Simulation summary

zinc metagermanate ilmenite, ion: Zn, by: vacancy, directions: 1
functional: r²SCAN (on a learned potential's structures, which DFT didn't relax again where its forces were small, with any size correction from that potential's own relaxations)
Zn migration energy E_m (vacancy mechanism): 0.58 eV